[r2SCAN-D4//ωB97X-D3(BJ)] gas-phase dissociative ionization e⁻ + Te(vinyl)Cl → Te(vinyl)⁺ + Cl + 2 e⁻ (remark: not checked against measurements): thermochemical threshold energy at 0 K = 10.78 eV
[HSE06 on r2SCAN+rVV10 geometries] layered hexagonal Al₀.₆₇Sc₀.₃₃N, held flat, with Ge substituted on 18.8% of cation sites and 6.25% of cation sites left vacant for charge compensation, fully relaxed, single Al₂₀Sc₁₆Ge₉N₄₈ SQS (remark: this method missed its lab check): calculated band gap (counting any defect levels) = 3.09 eV
[RPBE//rev-vdW-DF2] surface reaction MoF₅_ads → MoF₄_ads + F_ads on single-crystal Mo(321) (remark: this method puts whole depositions too far uphill): reaction energy (each species adsorbed separately) = -1.40 eV
[r2SCAN+rVV10] non-crystalline SiO₂ with 4.1 surface OH groups per square nanometer, full inhibitor layer of 1,3-diisopropylimidazol-2-ylidene (bound by IiPr + H* → C9H17N2*), A = 1.45 nm², θ = 0.7 molecules nm⁻² (remark: one more molecule would fit; one patch of a glass that a learned potential made; the slab has a lower form): highest occupied level of the slab (relative to vacuum) = -6.34 eV, lowest unoccupied level of the slab (relative to vacuum) = -1.49 eV
[DFT-HSE06] H interstitial (H_i) near the interface, m-HfO₂(001) on a-SiO₂, 6.3 Å into the amorphous SiO2 from interface 1, bonded to 1 O at charge +1, bonded to 1 Si at charge -1, Fermi level at the VBM of monoclinic HfO2, against H2 molecules (remark: one site in one model; not checked against measurements): formation energy (charge +1) = -2.26 eV, formation energy (charge 0) = 2.32 eV
[transition-state theory on HSE06-D3(BJ)//r2SCAN+rVV10] Si(110), with one H on each top Si atom, BCl3 adsorbed, 1.25 nm² cell, gas at 10 Pa (remark: not checked against measurements): log10 of the equilibrium fractional coverage by the intact molecule, ignoring reactions (250 °C) = -8.6
[optB88-vdW//rev-vdW-DF2] splitting of CCHCO* into co-products CHC* and CO* on the (101̄5) face of ruthenium (remark: the same calculation in rev-vdW-DF2 missed its lab check): activation barrier from the adsorbed reactant = 0.23 eV
[RPBE + a Boltzmann size-effect model] MnP-type palladium monosilicide, no grain boundaries, completely diffuse surface scattering, orientation average (remark: not checked against measurements; its bulk resistivity comes from a calculation that missed its lab check): square-wire resistivity at 295 K (5 nm wide) = 46.2 μΩ cm, square-wire resistivity at 295 K (10 nm wide) = 31.4 μΩ cm, square-wire resistivity at 295 K (20 nm wide) = 24.1 μΩ cm, square-wire resistivity at 295 K (50 nm wide) = 19.9 μΩ cm
[DFT-r2SCAN] 4H-SiC (P63mc) at a substitutional Al doping level of 3.8×10²⁰/cm³ (0.781% of Si lattice sites), r2SCAN cell dimensions of the dopant-free crystal, periodic neutral dopants, h site 4-fold coordinated by C, local point group 3m, spin-orbit effects excluded (remark: the same calculation in HSE06 missed its lab check; another form is close in energy, and other methods may prefer it): optical effective mass along c (undoped host with as many holes in rigid bands) = 1.22 m_e, optical effective mass perpendicular to c (undoped host with as many holes in rigid bands) = 1.17 m_e
[rev-vdW-DF2] Mo(NH₃)Cl₂* dissociation to Mo(NH₃)Cl* and Cl* on the Mo/N termination of β-Mo₂N(001): Mo-Cl distance in the transition state (breaking bond) = 3.12 Å, magnitude of the transition state's imaginary frequency (rigid slab) = 97 cm-1, net Bader charge on the adsorbate in the transition state = -0.57 e, zero-point correction to the forward barrier = -0.02 eV
[PBEsol on r2SCAN geometries] midpoint of the 1/6[112̄](111) slip path in a random fcc Au₀.₉₁₇Pd₀.₀₈₃ alloy, no solute enrichment or depletion (remark: not checked against measurements): generalized stacking fault energy = 112 mJ/m²
[DFT-r2SCAN] wurtzite GaN with Zn on 6.25% of the cation sites and Mo on 2.08% of the cation sites, stress-free, one quasi-random Ga44Zn3MoN48 cell, single domain (remark: not checked against measurements): piezoelectric constant e33 = 0.70 C/m², piezoelectric constant e31 = -0.42 C/m², piezoelectric constant e15 = -0.26 C/m², piezoelectric constant e31,f of a clamped film = -0.60 C/m²
[DFT-PBEsol] Ruddlesden-Popper phase Ca₂HfO₄, Pbca phase, (001) film at a biaxial misfit strain of -2% (remark: not checked against measurements): strain energy relative to the stress-free cell = 64.0 meV per formula unit, mean in-plane stress (positive if tensile) = -4.6 GPa
[r2SCAN+rVV10] AlN (wurtzite), 0% biaxial strain in the (0001) plane of the film (remark: not checked against measurements): static permittivity perpendicular to c (at fixed strain) = 7.74, static permittivity along c (at fixed strain) = 9.15
[HSE06-D3(BJ)//r2SCAN+rVV10] non-crystalline HfO₂ with 6.7 surface OH groups per square nanometer, reaction O-H* + WF6 → O-WF5* + HF, slab cell with a surface area of 1.19 nm² (remark: r2SCAN+rVV10 missed its lab check on barriers; a higher saddle may lie on the way; a lower path may exist; includes a rearrangement of the surface; one patch of a glass that a learned potential made): activation barrier (from the adsorbed state) = 1.05 eV
[LAK] Ag₅Sr (space group P6/mmm), r2SCAN-relaxed structure: ballistic conductance per area (across the (0001) plane) = 0.788 ×10¹⁵ S/m², ballistic conductance per area (across the (10-10) plane) = 0.547 ×10¹⁵ S/m², ballistic conductance per area (across the (11-20) plane) = 0.561 ×10¹⁵ S/m², ballistic conductance per area (across the (10-11) plane) = 0.724 ×10¹⁵ S/m²
[r2SCAN+rVV10] a free-standing (111) film of 2 cation layers cut from cubic P-43m ZrO2, bare (remark: not checked against measurements): energy of the crystal that it was cut from relative to the bulk monoclinic (P21/c) phase = 88.4 meV per cation
[DFT-PBEsol] Cu (copper) (space group Fm3̄m), W impurity on the (111) surface, non-reconstructed (557) slab, (100)-type close-packed steps, terraces 12.4 Å across, W line density 1/(7.6 Å) along the step, vs. W substituted for an outermost-layer Cu atom at mid-terrace (remark: not checked against measurements): site energy (in place of a step-edge Cu atom) = 0.76 eV, site energy (in place of a top-layer Cu atom at the step's foot) = -0.27 eV, site energy (attached to the step as an adatom, with the extra Cu atom at the bulk's energy) = 1.59 eV, site energy (as an adatom on the terrace, with the extra Cu atom at the bulk's energy) = 2.91 eV
[r2SCAN+rVV10] amorphous SiN:H network in which H makes up 20% of the atoms (Si₄₄N₆₂H₂₆ cell), reaction Si-N + CH3OH → Si-OCH3 + H-N of one molecule with one Si-N bond, at one 1.79 Å bond picked for a low transition state and for a low product, with the attacked Si bonded to 1 H and 3 N, and the leaving N to 1 H and 2 Si at angles of 109° and 136° to the bond (remark: this method missed its lab check on reaction energies; the glass is a bond-switching model; the molecule falls apart with next to no barrier; includes a lasting rearrangement of the glass): reaction energy (from the free gas and the empty glass, negative if favourable) = -1.31 eV
[ωB97M-V//PBE0-D3(BJ)] gaseous In(NH2): ground-state spin multiplicity = 1
[ωB97M-V/C-PCM//B3LYP-D4 with no outer waters and a literature proton hydration energy] WO₂(H₃SiO₄)(OH)(H₂O)₂(aq) = WO₃(H₃SiO₄)⁻ + 2 H₂O + H⁺, ligand, in any protonation state: silicate (remark: the same calculation in ωB97M-V/SMD missed its lab check): pKa at 25 °C = 2.6
[scalar-relativistic r2SCAN] neutral P atom interacting with a neutral Nb atom in vacuum, screened-to-unscreened ratio of the internuclear potential, for the lowest state found (remark: not checked against measurements): screening function (1.8 Å apart) = -0.000313, screening function (2 Å apart) = -0.000798
[r2SCAN+rVV10//rev-vdW-DF2] layer of O adatoms on the Al-terminated (110) surface of Al₃Ta, lateral cell area: 1.4 nm² (remark: not checked against measurements; lies above a mixture of thinner and denser layers in rev-vdW-DF2): mean formation energy per adsorbate (4.3 per nm², against O2(g)) = -4.20 eV, mean formation energy per adsorbate (8.6 per nm², against O2(g)) = -4.13 eV, mean formation energy per adsorbate (10.8 per nm², against O2(g)) = -4.15 eV
[r2SCAN+rVV10] polar Pca2₁ phase of ZrO₂ with 3.12 cat.% Ba and compensating vacancies on 1.56% of O sites, fully relaxed, single Zr₃₁BaO₆₃ SQS: density = 6.025 g/cm³, effective polar phonon frequency = 300 cm-1
[HSE06 on r2SCAN geometries] non-crystalline InGaZnO₄, Ga atom (bonded to 4 O at 1.83 to 1.87 Å), non-defective cell, melt-quench realization 8 (remark: such values missed their lab check; a learned potential made the glass): quadrupole coupling C_Q of ⁷¹Ga = 12.5 MHz
[LC-ωPBE-D3(BJ)/SMD//B3LYP-D4] H₂SO₄-promoted Si–O hydrolysis in water of Si(CH₃)(OH)₂-OSiH₃ (a cluster model of low-k organosilicate glass), associative mechanism, 3 additional explicit waters, preformed etchant complex at 1 mol/L (remark: this method missed its lab check): Gibbs energy barrier at 25 °C (largest rise from the reactants or any minimum reached first) = 79.4 kJ/mol, log10 of the Eyring rate per bond in s⁻¹ (25 °C, 1 mol/L of preassociated etchant) = -1.1
[r2SCAN+rVV10] octafluorocyclobutane adsorbed on amorphous Si3N4 with 4.3 NH2 and 4.3 NH per nm², not dissociated, surface concentration 0.86E14 cm-2 (remark: one small patch, and a learned potential made the glass; the surface is metastable, as it has a lower form): shortest nonbonded distance from adsorbate F to surface H = 2.37 Å
[CCSD(T)//ωB97X-D3(BJ)] gas-phase dissociation Si(O)MeCl → SiOCl + CH3 (remark: not checked against measurements): bond dissociation energy at 0 K = 3.65 eV
[DFT-HSE06] ZnO (wurtzite), La content 12.5% of cation sites, compensating cation vacancies 6.25% of cation sites, fully relaxed, single Zn₃₉La₆O₄₈ SQS (remark: this method missed its lab check): calculated band gap (counting any defect levels) = 2.78 eV
[RPBE on r2SCAN+rVV10 geometries] Zr adatom on freestanding h-BN monolayer with one B vacancy and 3 O substituents on its rim (remark: the same calculation in r2SCAN+rVV10 missed its lab check): binding energy (at its deepest site, against the free atom, positive if bound) = 1.61 eV, energy relative to an adatom on the pristine sheet (at its deepest site) = -1.15 eV
[DFT-r2SCAN] amorphous In-Ga-Zn-O (In:Ga:Zn = 3:1:2), Ga atom (bonded to 5 O and 1 H; to 5 O without the defect; 1.76 Å from the defect) at interstitial H (charge -1; as H on metal; nearest metals Zn at 1.7 Å, Ga at 1.8 Å, In at 2.6 Å, Ga at 3.2 Å and Zn at 3.2 Å) (remark: not checked against measurements; a learned potential made the glass; usually not the lowest form at this charge; without the cell's charged background, about 0.2 eV higher per unit of positive charge; with the core hole its sign may differ): initial-state Ga 1s binding-energy shift (relative to its element's mean in the defect-free film) = -0.30 eV, initial-state Ga 1s binding-energy shift (relative to the same atom without the defect) = -0.25 eV
[ωB97X-D3(BJ)] transition state of the gas-phase reaction MoCp2 + HOSiH2OSiH2OH → MoH(OSiH2OSiH2OH)Cp2, singlet path; second reactant: a molecular model of a pair of neighbouring silanols; surface modeled: silica: H-O distance (breaking bond) = 1.24 Å, H-O Mayer bond order (breaking bond) = 0.40, Mo-H distance (forming bond) = 1.78 Å, Mo-H Mayer bond order (forming bond) = 0.46, Mo-O distance (forming bond) = 2.21 Å, Mo-O Mayer bond order (forming bond) = 0.30